interstitial H in amorphous In-Zn-O with an In/Zn atomic ratio of 1/1, N = 162 atoms, sample 2 by HSE06 + transition-state theory with r2SCAN prefactors (remark: a learned potential made the glass; the activation energy is too high, to judge by measurements) → activation energy of the defect's diffusivity (charge +1, 100 to 400 °C) 1.10 eV, log10 of the diffusivity's Arrhenius prefactor in cm²/s (charge +1, 100 to 400 °C) -2.2
O-site vacancy in 1:5 In:Ga amorphous oxide (cation atomic ratio), N = 180 atoms, sample 6 by HISS + transition-state theory with r2SCAN prefactors (remark: a learned potential made the glass; not checked against measurements; corrected for the glass's own relaxation) → activation energy of the defect's diffusivity (charge +2, 100 to 400 °C) 1.93 eV, log10 of the diffusivity's Arrhenius prefactor in cm²/s (charge +2, 100 to 400 °C) -1.1
hydrogen interstitial (H_i) in amorphous InGaZnO₄, N = 168 atoms, sample 7 by DD-PBE0 + transition-state theory with r2SCAN prefactors (remark: a learned potential made the glass; the activation energy is too high, to judge by measurements) → activation energy of the defect's diffusivity (charge +1, 100 to 400 °C) 1.18 eV, log10 of the diffusivity's Arrhenius prefactor in cm²/s (charge +1, 100 to 400 °C) -1.7
interstitial H in a non-crystalline In-Ga-Zn mixed oxide (In:Ga:Zn = 3:2:1 by moles of metal), N = 174 atoms, sample 8 by r2SCAN + transition-state theory (remark: a learned potential made the glass; the activation energy is too high, to judge by measurements) → activation energy of the defect's diffusivity (charge +1, 100 to 400 °C) 1.05 eV, log10 of the diffusivity's Arrhenius prefactor in cm²/s (charge +1, 100 to 400 °C) -1.7
O-site vacancy in 2:1 In:Ga amorphous oxide (cation atomic ratio), N = 180 atoms, sample 1 by HSE06 (relaxed in HSE06) + transition-state theory with r2SCAN prefactors (remark: a learned potential made the glass; not checked against measurements) → activation energy of the defect's diffusivity (charge +2, 100 to 400 °C) 1.24 eV, log10 of the diffusivity's Arrhenius prefactor in cm²/s (charge +2, 100 to 400 °C) -0.5
O-site vacancy in 1:1 Ga:Zn amorphous oxide (cation atomic ratio), N = 162 atoms, sample 8 by r2SCAN + transition-state theory (remark: a learned potential made the glass; not checked against measurements) → activation energy of the defect's diffusivity (charge +2, 100 to 400 °C) 2.23 eV, log10 of the diffusivity's Arrhenius prefactor in cm²/s (charge +2, 100 to 400 °C) 0.4
O-site vacancy in 5:1 Ga:Zn amorphous oxide (cation atomic ratio), N = 174 atoms, sample 1 by r2SCAN + transition-state theory (remark: a learned potential made the glass; not checked against measurements; corrected for the glass's own relaxation; a lower path may be missing) → activation energy of the defect's diffusivity (charge +2, 100 to 400 °C) 1.91 eV, log10 of the diffusivity's Arrhenius prefactor in cm²/s (charge +2, 100 to 400 °C) -1.5
O-vacancy defect in a-In-Ga-Zn-O of metal composition In:Ga:Zn = 1:1:4 (atomic), N = 156 atoms, sample 3 by HISS + transition-state theory with r2SCAN prefactors (remark: a learned potential made the glass; not checked against measurements; the highest saddle's energy is only estimated) → activation energy of the defect's diffusivity (charge +2, 100 to 400 °C) 1.65 eV, log10 of the diffusivity's Arrhenius prefactor in cm²/s (charge +2, 100 to 400 °C) -1.3